Calculated properties

With HISS, we obtain for PdPt5Ag2 (Immm) (-0.8% uniaxial deformation along [001]) a theoretical E_gap of 0.00 eV.
Calculations on Mg2SSe (I-42d) ((001) biaxial strain, ε = -3%) with PBE0 yield a theoretical E_gap of 4.71 eV.
Calculations on AuNCO (Cmcm) with evGW0@PBEsol yield a theoretical E_gap of 2.10 eV.
With TM, we obtain for Mg3Nb2 (R-3m) a theoretical E_gap of 0.00 eV.
Calculations on BeZnS2 (P-4m2) (external pressure of 6 GPa) with GW (G0W0@PBE) yield a theoretical E_gap of 4.11 eV.
Calculations on Li3Nb3FeOs2Sn3 (Imm2) with N12-SX yield a theoretical E_gap of 1.03 eV.
Calculations on Li2HgBr4 (I-42m) (external pressure of 1 GPa) with M06 yield a theoretical E_gap of 4.22 eV.
With HISS, we obtain for In2ZrF6 (C2/m) (+2% uniaxial strain along [100], other dimensions held) a theoretical E_gap of 3.67 eV.
Calculations on MgHfAs2 (C2/m) with HISS yield a theoretical E_gap of 0.00 eV.
Calculations on K2In2As2O (C2/m) with TASK yield a theoretical E_gap of 2.02 eV.
Calculations on Ta2SiGe (Cmmm) with OFR2 yield a theoretical E_gap of 0.00 eV.
Calculations on La2O2Te (I4/mmm) (+2.25% uniaxial deformation along [110]) with DD-RSH-CAM yield a theoretical E_gap of 2.85 eV.
With DSH, we obtain for Sr2TaNbO7 (Cm) a theoretical E_gap of 7.82 eV.
Calculations on Li2HfI6 (P-31m) with rVV10 yield a theoretical E_gap of 1.94 eV.
With r²SCAN, we obtain for HfZrN2O (I4mm) a theoretical E_gap of 2.17 eV.
Calculations on Pt3TeSSe4 (P3m1) ((0001) biaxial strain, ε = +2%) with MS0 yield a theoretical E_gap of 0.00 eV.
Calculations on GeSnTeSe (Cm) with HSE yield a theoretical E_gap of 0.56 eV.
Calculations on K2NaLiZn2Se4 (C222) (in the K2NaLiZn2Te4 lattice) with HISS yield a theoretical E_gap of 2.36 eV.
With DSH, we obtain for BaSrAlGa3O8 (P3) a theoretical E_gap of 6.85 eV.
Calculations on P (Amm2) with LDA (VWN) yield a theoretical E_gap of 0.71 eV. Measurements on P (A17, Cmce) find a band gap of 0.3 eV.
Calculations on BiNO2F6 (Cmmm) (external pressure of 6 GPa) with HSE06+D3 yield a theoretical E_gap of 5.17 eV.
Calculations on FrOsF6 (R-3m) ((10-10) biaxial strain, ε = -2%) with r2SCAN+D3(BJ)-ATM yield a theoretical E_gap of 2.12 eV.
With HISS, we obtain for Eu2Ag2Al (Immm) a theoretical E_gap of 0.00 eV.
Calculations on Ba3SeO6 (R-3) with HSE yield a theoretical E_gap of 4.82 eV.
With HSE, we obtain for SnO2 (Pbca) a theoretical E_gap of 2.53 eV. Measurements on SnO2 (tetragonal) find a band gap of 3.6 eV (bulk value).
Calculations on AlBN2 (Cm) (+0.5% biaxial strain in the (010) plane) with r2SCAN+rVV10 yield a theoretical E_gap of 2.73 eV.
Calculations on GaN with mBJ yield a theoretical E_gap of 3.12 eV. Experiment gives it a band gap of 3.4 eV (2H).
With HSE, we obtain for Cd3PCl3 (Pm) a theoretical E_gap of 2.05 eV. In the lab, Cd3PCl3 (phase not stated) shows an optical gap of 2.7 eV (UV-visible absorption).
Calculations on CdHg2Zn2S5 (I-4m2) with LAK yield a theoretical E_gap of 1.28 eV.
Calculations on V3Mo5 (P4/mmm) (at 8 GPa) with r2SCAN+rVV10 yield a theoretical E_gap of 0.00 eV.
With r2SCAN0+SOC, we obtain for Ga2AlB2N5 (R3m) a theoretical E_gap of 5.15 eV.
With SG4, we obtain for Mg2ScPt3 (P4/mmm) a theoretical E_gap of 0.00 eV.